* wurtz-stannite Li2CdSnS4: a calculation of effective masses (r2SCAN on HSE06+D3's structure, without spin-orbit coupling) m*_DOS,e 0.30 m_0, m*_DOS,h 2.99 m_0, mean hole effective mass m_h* 1.76 m_0, smallest splitting between the lowest and next conduction bands near the conduction band minimum 0.48 eV, lightest principal electron mass 0.24 m_0, effective electron mass m_n* in the direction of largest mass 0.36 m_0
* Cd1 Hg1 Mg2 Se4 in I-42m, no. 121: r2SCAN+rVV10, without spin-orbit coupling, at 300 K m*_DOS,e 0.15 m_0, m*_DOS,h 1.77 m_0